DFT results

vanadium platinum silicide (VPt2Si3) (Pmc21) by PBE => electronic DOS in a window of about ±0.4 eV centered on the Fermi energy 0.319 states/eV per atom
intermetallic CoNi3Cu8 (Pm-3m) by AM05 => electronic DOS in a window of about ±0.4 eV centered on the Fermi energy 0.927 states/eV per atom, DOS spin polarization near EF -26.04 %, largest local spin magnetic moment μ_spin 1.480 Bohr magnetons
tin germanide (Sn5Ge7) (P3), +3.6% shear strain between [0001] and [11-20] by PBEsol => electronic DOS in a window of about ±0.4 eV centered on the Fermi energy 0.137 states/eV per atom
Ga5AlAs3Sb3 (R3) by r2SCAN => electronic DOS in a window of about ±0.4 eV centered on the Fermi energy 0.022 states/eV per atom